perovskite-type SrZrO3 with 1 Zn on the Zr sublattice and 1 vacancy on the O sublattice per 8 formula units, stress-free P1 cell, most stable ordering found, pseudocubic frame with a ≤ b ≤ c | PBEsol on r2SCAN+rVV10 geometries (remark: not checked against measurements) | mean Born effective charge Z*_aa of Zn 1.54 e | bb component of the Born effective charge tensor averaged over Zn sites 2.83 e | mean Zn Born charge Z* parallel to the c axis 2.85 e | mean Born effective charge Z*_aa of O -2.62 e | bb component of the Born effective charge tensor averaged over O sites -2.72 e | mean O Born charge Z* parallel to the c axis -2.73 e